Simulation summary

With DFT-PBEsol, we obtain for FePd3Ag [C2/m] a mean distance from Ag to its 12 nearest neighbours of 2.795 Å.

Calculations on AgAu4Sn [C2/m] with DFT (r2SCAN) yield a mean distance from Ag to its 12 nearest neighbours of 2.963 Å and a mean distance from Au to its 12 nearest neighbours of 2.967 Å.